{"formula": "BaCa3O4", "sg": "Cmmm", "case": "on the lattice of BaSr3O4", "xc": "HSE06", "theoretical lowest direct bandgap [eV]": 4.491}
{"formula": "CsKIn2O2", "sg": "Cm", "xc": "HISS", "theoretical lowest direct bandgap [eV]": 2.097}
{"formula": "CdO", "sg": "I4/m", "xc": "HISS", "theoretical lowest direct bandgap [eV]": 2.373, "experiment": "CdO (rocksalt, Fm-3m): smallest direct gap = 2.3 eV (optical band gap)"}
{"formula": "AlWN3", "sg": "P21/m", "xc": "HSE06", "theoretical lowest direct bandgap [eV]": 3.160}